| formula | system | method | remark | isotropic part of the ⁵¹V A tensor [MHz] | ⁵¹V anisotropic hyperfine coupling constant b (A_∥ = A_iso + 2b) [MHz] |
|---|---|---|---|---|---|
| elemental silicon | substitutional vanadium impurity, charge 0, spin 1/2, about D2d symmetry, nucleus: V with 4 Si at 2.45 to 2.46 Å, part of the defect and with the most spin | DD-PBE0 on HSE06 geometries | transition-metal guests' couplings missed their lab check; the ground state is unsure; sensitive to the k-mesh; the orbital term is left out, and may be large | -28.3 | -73.1 |